hexagonal SnZrScC (P-6m2), P-on-C substitution, 1 in 8 by WC (remark: doubtful: it includes the strain energy of another functional's geometry) -> energy of substitution -0.5 eV
monoclinic Pd3RuSi3Ge (Pm) by revTPSS (remark: doubtful: it includes the strain energy of another functional's geometry) -> ΔH_f -0.6 eV per atom